DFT results

Crystal & Space group & Case & Method & Result \\
\hline
GaNb5O12 & P-1 & - & HSE06 & theoretical bandgap 0.95 eV \\
LiIn2Al2As3Te2 & I-4m2 & neutral Te monovacancy & r2SCAN+rVV10 & change in net spin moment caused by a single vacancy 0.00 Bohr magnetons \\